Computed values

r²SCAN gives V₄Ga₃Al₉ (Pmm2) a D_calc of 4.74 g/cm³, an energy relative to competing phases of 12 meV atom⁻¹, a cohesive energy of 4.02 eV per atom and a DOS at EF of 0.19 per eV per atom.
r²SCAN gives ZrP (R3m) a ΔEf of -1.51 eV per atom.
r2SCAN+rVV10 predicts that TlInS2-III (P63/mmc) has a wavenumber of the softest optical phonon of 35 1/cm and a maximum zone-center phonon frequency with LO-TO splitting of 294 1/cm.
r²SCAN predicts that Na2MgSiS4 (Pc) (remark: without LO-TO splitting) has a maximum zone-center phonon frequency (no LO-TO splitting) of 543 1/cm.
r²SCAN gives Ge₂TeI₂ (P3̄m1) an optical dielectric constant of 13.60.
r²SCAN gives BaMg₂Si₂ (I4/mmm) a phonon-limited resistivity at 300 K along the most conductive direction (r2SCAN) of 59.73 μΩ cm, a r2SCAN electrical resistivity anisotropy ratio (max/min) of 1.33, a Ziman resistivity ρe-ph at T = 77 K (r²SCAN) of 8.97 μΩ cm, a temperature coefficient of the phonon-limited resistivity at 300 K in r2SCAN of 0.373 % per K, a Drude mean free time of electrons at 300 K from the r2SCAN functional of 19.6 fs and a r2SCAN plasma frequency of 1.96 eV.
Experiment gives BaO (phase not stated) an electron mass of 0.59 m_e (600 K, Hall mobility). a calculation of effective masses (r2SCAN on HSE06's structure, without spin-orbit coupling) gives BaO (P4/nmm) a direction-averaged hole mass of 1.90 mₑ, a conduction-band density of states effective mass of 0.467 mₑ, an effective electron mass mn* in the direction of lowest mass of 0.472 mₑ, a heaviest principal electron mass of 0.489 mₑ, an energy separation to the next conduction band at the CBM of 0.50 eV and a valence-band DOS effective mass of 5.506 mₑ.
r²SCAN predicts that layered LiRhO₂ (temperature: 300) has a max. principal κL (300 K, BTE, r2SCAN) of 8.10 W/(m·K), an isotropic average of the lattice thermal conductivity tensor at 300 K without isotopic disorder (phonon Boltzmann equation, r2SCAN meta-GGA) of 6.35 W/(m·K), a four-phonon scattering rate of heat-carrying phonons normalized to their total rate at 300 K (Boltzmann equation, r2SCAN functional) of 32 % and a phonon MFP at 50% of cumulative κL at 300 K from the Boltzmann transport equation with r2SCAN of 7.8 nm.